Computed values

HSE06 on r²SCAN geometries predicts that an In atom (bonded to 5 O at 2.12 to 2.25 Å) in amorphous indium-zinc oxide (1:3 In:Zn) (pristine, quenched model 3) (remark: such values missed their lab check, which had only other elements; a learned potential made the glass) has a quadrupole coupling constant C_Q of ¹¹⁵In of 94 MHz.
rev-vdW-DF2 gives adsorbed Mo[N(CH3)2]3 on the silicon-terminated (110) surface of Mo3Si a sum of net atomic Bader charges over the adsorbate of -0.09 e, an adsorption-induced work function change at a coverage of one adsorbate per 2.03 nm² of -0.82 eV and an upper end of the adsorbate's harmonic vibrational spectrum of 3020 cm-1.
RPBE predicts that a germanium substitutional on copper (Ge_Cu) in tetragonal copper dialuminide (CuAl2) (I4/mcm, No. 140) (remark: not checked against measurements) has a defect formation energy relative to the lowest-energy Ge site at the Cu-rich limit where a native defect becomes spontaneous of 1.12 eV, a defect formation energy relative to the lowest-energy Ge site at the Al-rich limit where a native defect becomes spontaneous of 0.00 eV and a relative formation energy of Ge (most stable site = 0) at chemical potentials midway between the two limits of 0.55 eV.
ωB97M-V/C-PCM//B3LYP-D4 predicts that the solution reaction HF + Si(OH)3(OGa(OH)2(H2O)) → Si(OH)4 + GaF(OH)2(H2O) (solvent: water) (un-ionized molecules at 1 M in pure water, without explicit solvation) (remark: checked against only a few measurements) has a G(products) − G(reactants) at 25 °C of -22.4 kJ mol⁻¹.